Computed values

rhombohedral GaAlF6 (gallium aluminum fluoride) (space group R-3), O(F) / r2SCAN with HSE06 band edges / FWHM at 300 K of the luminescence from hole capture by a centre of charge -1: 0.86 eV
rhombohedral Sr4BiO6 (strontium bismuth oxide) (space group R-3c), (01-12) facet, top layer a half-occupied layer of Bi, then O / r²SCAN / surface energy γ: 0.6 J/m^2